Within DFT (r2SCAN), the (2 1 0) GaBeMg surface (Pnma, no. 62) is found to have a WF of 4.10 eV.
Within DFT (r2SCAN), the (0 0 1) Pt₂Sc surface (I4₁/amd, no. 141) is found to have a WF of 4.48 eV.
The (110) surface of NiIr3Si2 (P-4m2) (no spin) was studied in DFT (r2SCAN), where its WF equals 5.00 eV.
the (1 1 1) L21 AlCuAu₂ surface was studied in DFT (PBEsol), where its WF equals 4.77 eV.
Within r2SCAN+D4, the (101̄7) TaSc₂S₆ surface (R3̄, no. 148) is found to have a WF of 5.80 eV.
Within DFT (r2SCAN), the (3 1 1) Ru₅Ti₃B₂ surface (P4/mbm, no. 127) is found to have a WF of 4.44 eV.
the (1 0 1) Zr₂Si surface (I4/mcm, no. 140) was studied in DFT (r2SCAN), where its WF equals 3.26 eV.
the (1 1 1) Ag₂Ba₂O₅ surface (Pbam, no. 55) was studied in DFT (r2SCAN), where its WF equals 5.43 eV.
Within DFT (r2SCAN), the (1 0 1) Ga₄Au₃K surface (P4/mmm, no. 123) is found to have a WF of 3.30 eV.
Within DFT (r2SCAN), the (2 1 1) Cr3Si-type OsMo₃ surface is found to have a WF of 4.41 eV.
Within DFT (PBEsol), the (101̄0) Ga₂IrY₃La₃ surface (P6̄2m, no. 189) is found to have a WF of 2.67 eV.
Within DFT (r2SCAN), the (11-20) surface of Zr11NbSn6 (P-31m) is found to have a WF of 4.02 eV.
the (1 5 0) Ga₃Cu₂Hf₂ surface (Cmcm, no. 63) was studied in DFT (r2SCAN), where its WF equals 4.40 eV.
Within DFT (r2SCAN), the (2 1 0) Ti₃BN surface (P2₁/m, no. 11) is found to have a WF of 3.96 eV.
the (1 7 0) WScB₃ surface (Cmcm, no. 63) was studied in DFT (r2SCAN), where its WF equals 4.27 eV.
the (0 6 1) W₂NbB surface (Cmcm, no. 63) was studied in DFT (PBEsol), where its WF equals 5.00 eV.
Within DFT (r2SCAN), the (1 2 0) Ru₂Ni₈PrLa surface (Pmmm, no. 47) is found to have a WF of 3.49 eV.
the (1 0 0) NiLaSi surface (P2₁3, no. 198) (no spin) was studied in DFT (r2SCAN), where its WF equals 3.40 eV.
Within DFT (r2SCAN), the (2 2 1) Al₃Th surface (Pm3̄m, no. 221) is found to have a WF of 3.74 eV.
Within DFT (r2SCAN), the (1 0 1) Ta₂La₂C₃ surface (C2/m, no. 12) is found to have a WF of 2.87 eV.
The (116) surface of V2Re (I4/mmm) was studied in DFT-LDA, where its WF equals 4.32 eV.
the (2 1 1) Ir₂RuGe₇ surface (I4/mmm, no. 139) was studied in DFT (r2SCAN), where its WF equals 4.53 eV.
Within r2SCAN+rVV10, the (001) surface of CsPt3In5Ga (Pmmn) is found to have a WF of 1.84 eV.
the (2 1 0) Zn₁₁Sr surface (I4₁/amd, no. 141) was studied in DFT (r2SCAN), where its WF equals 3.84 eV.